Computed values

Formula & Symmetry & System & Functional & Remark & Result & lab value \\
\hline
BH$_2$N(C(CH$_3$)(NCH$_3$))(CH$_3$) on Cu(111) & - & - & rev-vdW-DF2 & - & intra-adsorbate C–C bond length 1.51 Å & - \\
α-cristobalite SiO$_2$(101) surface with 4.9 single silanol groups per nm² & - & N atom (in C8H23HfN4; bonded to H, N and Hf; accepting an H bond from O) of the adsorbed product of the step O-Hf(NEtMe)3* + Me2NNH2 → O-Hf(NEtMe)2(NHNMe2)* + HNEtMe (earlier: Hf(NEtMe)4 binds at O-H and loses NEtMe as HNEtMe), adsorbed at a surface density of 0.61 × 10¹⁴ per cm² & HSE06 ΔSCF on r²SCAN+rVV10 geometries & not checked against measurements; the product may have lower forms & core-level N 1s binding-energy shift (relative to N bonded to 2 H and N in gaseous Me2NNH2) -1.82 eV & - \\
hexagonal tantalum disilicide & P6$_2$22 & Cu diffusion via vacancies, replacing silicon, with a silicon-site vacancy as its partner & r2SCAN & not checked against measurements; activation energies built on it missed their lab check & activation energy for migration in three dimensions 1.04 eV; E$_{saddle}$,max (solute hops) − E$_{min}$ (solute–vacancy pair) 1.04 eV & - \\
otherwise H-covered 4H-SiC(0001) & - & band of the bend of SiH bonded to three C (2 modes per cell) at the reacting site before the step Cl* + H* → HCl(g) (at two neighbouring top atoms (Si-Cl and Si-H)), 1.0 nm² cell & PBEsol & not checked against measurements; less sure, as it couples to atoms that were held & infrared intensity I$_⊥$ (per cell, field perpendicular to the surface plane) 0.0 km/mol & - \\
Ru(0001) with a quarter monolayer of atomic oxygen adsorbed at hcp hollows in a (2×2) arrangement & - & O atom (bonded to Mo) of intact adsorbed MoO2Cl2, adsorbed at a surface density of 0.99 × 10¹⁴ per cm² & RPBE ΔSCF on r²SCAN+rVV10 geometries & not checked against measurements; at best metastable, as a reacted form is lower & O 1s binding energy shift relative to O bonded to Mo in gas-phase MoO$_2$Cl$_2$ (work function of the adsorbate-free surface added) -3.42 eV & - \\
Ni(cyclo[C(CHCH$_3$)CHCHCHCH])* dissociation on Si-terminated NiSi$_2$(111) (forming Ni* + cyclo[C(CHCH$_3$)CHCHCHCH]*) & - & - & RPBE//rev-vdW-DF2 & this method puts whole depositions too far uphill; a bond is so stretched that an adsorbate may be little more than its pieces & reaction energy at infinite separation of the adsorbed species 0.02 eV & - \\
wurtzite GaN alloyed with Mg and Ti at 4.17% and 4.17% of the cation sites, respectively & - & zero stress, one Ga$_{44}$Mg$_2$Ti$_2$N$_{48}$ special quasirandom structure (SQS), single-domain & HSE06 & not checked against measurements & second-order elastic constant C11 351 GPa; second-order elastic constant C12 133 GPa; second-order elastic constant C13 101 GPa; second-order elastic constant C33 374 GPa; second-order elastic constant C44 96 GPa & - \\
gas-phase dissociation BMe2(PH3) → BMe2 + PH3 & - & - & CCSD(T)//ωB97X-D3(BJ) & not checked against measurements & BDE(0 K) 0.88 eV & - \\
Zr(NEtMe)4 adsorbed on bare monoclinic ZrO2(-111) & - & molecularly adsorbed at 0.75 per nm² & r²SCAN+rVV10 & - & net Bader charge of the adsorbate 0.09 e; adsorption-induced vacuum level shift -0.63 eV & - \\
Al5Mo & R-3c & antisite disorder, long-range order parameter 0.74, where 1 is ordered and 0 random, atoms at rest, averaged over directions & r²SCAN + Kubo-Greenwood on PBEsol geometries & not checked against measurements & residual resistivity ρ$_0$ 227 μΩ·cm & - \\
HfO$_2$ (amorphous) & - & reaction Hf-O + HBr → Hf-Br + H-O of one molecule with one Hf-O bond, attack on the Hf of one HfO6 unit, at a 2.08 Å bond selected for a low-lying product, leaving O shared by 3 Hf at 111° and 139° to that bond & r²SCAN+rVV10 & this method missed its lab check on reaction energies; a learned potential made the glass; other bonds change too; the search is unsure in glasses with a metal; the molecule falls apart with no barrier & reaction energy relative to the gas-phase molecule and the pristine glass (negative = exothermic) -0.26 eV & - \\
the reaction CH3NH* → CH3* + NH* on Ir(111) & - & - & rev-vdW-DF2 & - & C-N separation at the saddle point for the dissociating bond 1.95 Å; ν‡ (magnitude of the imaginary frequency, fixed slab) 579 1/cm; q$_{ads}$(TS), net Bader charge -0.31 e; zero-point energy correction to the forward activation energy -0.11 eV & - \\
antipolar o-ZrO$_2$ (Pbca) with 6.25% Lu cation substitution compensated by 1.56% vacancies on the O sublattice & - & zero pressure, one Zr$_{30}$Lu$_2$O$_{63}$ SQS & r2SCAN & not checked against measurements & shortest cell edge in the pseudocubic setting 5.057 Å; intermediate pseudocubic lattice parameter 5.121 Å; length of the longest pseudocubic cell edge 5.275 Å & - \\
an isolated pair of neutral Ga and Hg atoms & - & lowest electronic state found, relative to the separate atoms & scalar-relativistic ωB97M-V & not checked against measurements & pair interaction energy at an interatomic distance of 1.4 Å 34.90 eV; pair interaction energy at an interatomic distance of 1.5 Å 22.61 eV; pair interaction energy at an interatomic distance of 1.6 Å 14.65 eV; pair interaction energy at an interatomic distance of 1.8 Å 6.076 eV; pair interaction energy at an interatomic distance of 2 Å 2.385 eV; pair interaction energy at an interatomic distance of 2.2 Å 0.800 eV & - \\
bare tetragonal SrTiO3(001), TiO2-ended & - & surface O atom (bonded to 2 Ti and 2 Sr; level with the surface's top heavy atom; one of 16 alike) & r²SCAN on r²SCAN+rVV10 geometries & the real surface's full reconstruction is left out & ground-state partial charge on O from Bader analysis -1.24 e; q$_{Bader}$(O) with the core hole (hole charge included) -0.78 e & - \\
cubic titanium(III) nitride & Fm-3m & I interstitial (I$_{i}$), I pushes one N aside and takes its lattice position, HI/H$_2$ atmosphere at 1 bar of each gas, barring compound formation & r²SCAN+rVV10 on rescaled r²SCAN geometries & not checked against measurements; the small cell strains the interstitial, raising its energy & log10 of the iodine solubility (atoms per host atom) at 100 °C -208.3; log10 of the iodine solubility (atoms per host atom) at 400 °C -117.8; log10 of the iodine solubility (atoms per host atom) at 800 °C -75.7 & - \\
corundum (aluminum(III) oxide) & - & C–C complex (C$_{O}$–C$_{O}$), charge -1, C1 symmetry, local vibrational mode: the 2nd highest of 2 & HSE06 at r²SCAN's lattice & its lab check passed, but had no case like this; may lie within the host's longitudinal optical band & harm. freq. 919 1/cm & - \\
low-density amorphous structure of InGaZnO$_4$ at 5.53 grams per cubic centimetre & - & O atom (bonded to 2 In and 2 Zn at 2.05 to 2.15 Å), undefected host, quenched structure no. 5 & r2SCAN & such values missed their lab check; a learned potential made the glass & ¹⁷O NMR quadrupolar coupling parameter C_Q 1.94 MHz; EFG tensor asymmetry 0.72 & - \\
polar orthorhombic (Pca21) ZrO2 with Ca on 3.12% of the cation sites and compensating vacancies on 1.56% of the O sites & - & (001) film at 0% biaxial strain, one quasi-random Zr31CaO63 cell, single domain, axis 1 the long one and 3 along the polarization as counted from fluorite & r²SCAN+rVV10 & not checked against measurements & 33 component of the piezoelectric stress tensor e -1.49 C/m2; 31 component of the piezoelectric stress tensor e -1.33 C/m2; 32 component of the piezoelectric stress tensor e -1.85 C/m2; 15 component of the piezoelectric stress tensor e -0.21 C/m2; 24 component of the piezoelectric stress tensor e 0.68 C/m2 & - \\
splitting of the silicon–hydrogen bond of SiH(SiH$_3$)$_2$–H (a cluster mimicking silicon) by the F⁻ anion in water & - & plus 3 explicit H2O, etchant conc. 1 M, proceeding associatively & DLPNO-CCSD(T)/CBS//B3LYP-D4 plus ωB97M-V/SMD solvation & this method missed its lab check; the change with temperature is unreliable & per-bond log10 TST rate (rate in s⁻¹) for 1 M etchant at T = 80 °C -7.5 & - \\
pristine molybdenum (110) substrate & - & surface Mo atom (bonded to 10 Mo, and to C and Zn of the adsorbate; 0.2 Å above the adsorbate-free surface's top heavy atom) beside intact adsorbed ZnEt2, adsorbed at a surface density of 0.89 × 10¹⁴ per cm² & r²SCAN ΔSCF on r²SCAN+rVV10 geometries & its lab check passed, but had no case like this; at best metastable, as a reacted form is lower & binding energy of the Mo 3d5/2 photoemission line (zero at the Fermi level, calibrated using one measured line) 227.76 eV; molybdenum 3d5/2 core-electron binding energy shift (ΔCEBE) from the same level in the substrate -0.14 eV; initial-state component of the Mo 3d5/2 binding energy shift with respect to the substrate line -0.04 eV; final-state component of the Mo 3d5/2 CLS (referenced to the substrate line) -0.10 eV & - \\
ferroelectric LiNbO3 & R3c & Si on Li's site & DD-RSH-CAM & a further charge may be stable & most positive thermodynamically stable charge state 3 e; lowest stable charge state 0.00 e & - \\
a-In$_2$O$_3$ & - & O vacancy holding one H (charge 0; as H on metal; the missing O was bonded to 3 In; nearest metals In at 2.1 Å, In at 2.5 Å, In at 2.5 Å, In at 3.3 Å and In at 3.6 Å) & r2SCAN & not checked against measurements; a learned potential made the glass; it may ionize in a larger cell; this form is never the stable one in HSE06 & root-mean-square width of the entire electron spin resonance spectrum arising from indium, gallium and hydrogen hyperfine interactions 514.9 mT; overall ESR hyperfine broadening from In, Ga and H nuclei (standard deviation σ, single dominant nucleus excluded) 46.9 mT; normalized participation ratio of the spin density (~180-atom cell) 0.034 & - \\
[BOF$_3$]²⁻ in aqueous solution & - & tetrahedral geometry, singlet state & B3LYP-D4/C-PCM with 12 explicit outer waters & - & ⟨d(B–F)⟩ 1.467 Å; average B–O(oxo) bond length 1.370 Å; number of hydrogen bonds accepted from the solute by outer-shell water molecules 0.00; total number of HBs accepted from the outer solvating waters 6 & - \\
diamond-cubic germanium & - & substitutional S (S$_{Ge}$) & HSE06 & an unsure finite-size correction; spin-orbit coupling matters here, and is left out; a charge may not be stable; this method missed its lab check & trap level E$_t$ − E$_v$ (+/2+) 0.18 eV; trap depth E$_c$ − E$_t$ (+/2+) 0.58 eV & Ge (Fd-3m): defect level below the conduction band = 280 meV (for S, substitutional double donor, neutral state D0 (0/+)), defect level below the conduction band = 0.28 eV (for S, double donor, neutral state D0 (0/+), substitutional) \\
dissociative ionization of gas-phase CHFI$_2$ by electron impact to give CFI$_2$⁺ + H + 2e⁻ & - & - & PBE0-D3(BJ)//ωB97X-D3(BJ) & - & 0 K thermochemical limit for the reaction 11.54 eV & - \\
rock-salt Ga$_{0.75}$Sc$_{0.25}$N doped with 12.5 at.% B (cation basis) & - & zero pressure, one Ga$_{30}$Sc$_{12}$B$_6$N$_{48}$ SQS & r²SCAN+rVV10 & this method missed its lab check & energy above the wurtzite phase 417.6 meV per formula unit & - \\
La2RhSi3 & P6/mmm & r2SCAN structure & r²SCAN with spin–orbit coupling + Boltzmann transport with a constant mean free path & not checked against measurements & orbital magnetoresistance with the field perpendicular to the current (three-axis average, field × mean free path = 100 T nm) 4.2 %; orbital magnetoresistance with the field perpendicular to the current (three-axis average, field × mean free path = 1000 T nm) 93 %; longitudinal orbital MR ratio [ρ(B) − ρ(0)]/ρ(0) at Bℓ = 100 T nm, three-axis mean 2.3 %; longitudinal orbital MR ratio [ρ(B) − ρ(0)]/ρ(0) at Bℓ = 1000 T nm, three-axis mean 33 % & - \\
Gd_Hf defect at the head-to-tail 90° (011) domain wall in Pca21 HfO$_2$ & - & twinned by (a,c,b) so that b and c swap, net defect charge -1, site (0.5, 0.5, 0) of the nonpolar prototype cell, 74 Å² of domain wall for each defect, wall propagation with oxygens staying within their cation tetrahedra & HSE06 on r²SCAN+rVV10 geometries & not checked against measurements; the periodic cell distorts the wall's potential step; the wall slides freely from some places; no true barrier, as the top lies below an end in this method; uncorrected for its images' field, which can attract the wall & energy barrier for the DW to step through the point defect, easy direction of motion -0.010 eV; barrier to the wall stepping through the defect in the less favorable direction 0.142 eV & - \\
amorphous Si$_3$N$_4$ with surface densities of 4.3 NH$_2$ and 4.3 NH per nm² & - & (1-ethyl-1,4-cyclohexadiene)(ethylbenzene)ruthenium adsorbed on a full inhibitor layer of butanal (bound by butanal → C4H8O*; 0.9 per nm²), 1.16 nm² periodic slab model & transition-state theory on r²SCAN+rVV10 & not checked against measurements; one patch of a glass that a learned potential made; the slab has a lower form; with estimated vibrations & Arrhenius parameter E$_a$ of molecular desorption at 250 °C 0.93 eV; log10 of the desorption prefactor of the molecularly adsorbed species in s⁻¹ at 250 °C 19.1; log10 of the rate constant for non-dissociative desorption in s⁻¹ at 150 °C 7.9; log10 of the rate constant for non-dissociative desorption in s⁻¹ at 250 °C 10.1; log10 of the rate constant for non-dissociative desorption in s⁻¹ at 350 °C 11.5 & - \\
Hf$_{0.5}$Zr$_{0.5}$O$_2$ (polar orthorhombic Pca2₁) doped with Be on 3.12% of the cation sublattice and charge-balanced by vacancies on 1.56% of O sites & - & (001) film, +2% biaxial strain, Zr$_{16}$Hf$_{15}$BeO$_{63}$ SQS cell, single domain, axis 1 = long axis, axis 3 ∥ P (fluorite reference) & r2SCAN & not checked against measurements & effective d$_{33}$ of a film clamped by its substrate, along the film normal -5.53 pm/V & - \\
Al3Sc & Pm-3m & Hf on Al's site & optB86b-vdW on r²SCAN geometries & not checked against measurements & Hf impurity formation energy, referenced to bulk Hf and bulk Al 1.17 eV & - \\